1. AgBi6Pt in #148: r2SCAN+rVV10 B0 48 GPa
2. Mg5Rh2 in #166: r²SCAN B0 72 GPa